1. rhombohedral NbLiO3 (R3c), F at an interstitial site: r²SCAN (remark: the spin is unsure; a lower state may be missing) N_unpaired (q = +5) 0.0, N_unpaired (q = +4) 1, N_unpaired (q = -1) 0.0
2. non-crystalline In2O3, O atom (bonded to 3 In; 1.67 Å from the defect) at interstitial H (charge -1; as a hydroxyl; nearest metals In at 2.5 Å, In at 2.6 Å, In at 2.8 Å, In at 2.8 Å and In at 3.0 Å): r²SCAN (remark: not checked against measurements; a learned potential made the glass; it may ionize in a larger cell; metals trap two of the electrons, and in HSE06 such forms are almost never as stable as charge +1; includes a lasting rearrangement of the glass; without the cell's charged background, about 0.2 eV higher per unit of positive charge; with the core hole its sign may differ) O 1s XPS binding energy shift (initial-state approximation) referenced to the mean of all O sites in the defect-free film 0.14 eV, O 1s binding energy shift in the initial-state approximation, relative to the same atom without the defect 0.33 eV
3. homogeneous gas-phase protolytic reaction between In(CH3)3 and CH3CH2OH producing In(CH3CH2O)(CH3)2 and CH4: CCSD(T)//ωB97X-D3(BJ) (remark: the same calculation in ωB97M-V missed its lab check on activation energies; its basis overbinds saddles with such heavy atoms, so the barrier is probably too low) singlet TS enthalpy relative to isolated reactants (T = 298 K) 23.8 kJ mol⁻¹
4. Al2O3 (R-3c), (10-11) surface, corundum-type structure, 15.7 Å slab, with a stepped cut in a cell of 5.13 × 8.46 Å at 95°, for the Al atom 0.63 Å below the outermost atom: r²SCAN partial charge from Bader analysis 2.48 e, closest Al-O contact 1.702 angstrom
5. o-HfO2 (Pca2_1), C atom occupying an O lattice site, 4-fold Hf-coordinated O site, mean distance 2.18 Å, total magnetic moment 0 μB for q = +2 and 1 μB for q = +1, metastable configuration for q = +2: HSE06 (2+/+) charge transition level above the VBM 2.66 eV, (2+/+) charge transition level below the CBM 3.43 eV
6. wurtzite-structure Zn0.67Mg0.33O with 8.33% cation-site occupancy by scandium and 4.17% charge-compensating metal-site vacancies, zero stress, one Zn26Mg16Sc4O48 special quasirandom structure (SQS): PBEsol (remark: not checked against measurements; functionals disagree widely) kt2 (electromechanical coupling) 26.0 %
7. SiH3SiHSiH3* on Si-terminated TiSi(210) (cell axes b < c < a): r2SCAN+rVV10//rev-vdW-DF2 (remark: the same calculation in rev-vdW-DF2 missed its lab check; an adsorbate has partly split) E_form using SiH4 gas and H2 gas as references -2.46 eV
8. the gas-phase abstraction SiCl(CH3)3 + Br → SiCl(CH2)(CH3)2 + HBr: transition-state theory with Eckart tunneling on ωB97M-V//ωB97X-D3(BJ) (remark: a lower saddle may exist) base-10 logarithm of the limiting high-pressure rate constant k_∞ in cm³ molecule⁻¹ s⁻¹ at 100 °C -20.1, base-10 logarithm of the limiting high-pressure rate constant k_∞ in cm³ molecule⁻¹ s⁻¹ at 200 °C -18.2, base-10 logarithm of the limiting high-pressure rate constant k_∞ in cm³ molecule⁻¹ s⁻¹ at 300 °C -17.0, base-10 logarithm of the limiting high-pressure rate constant k_∞ in cm³ molecule⁻¹ s⁻¹ at 400 °C -16.1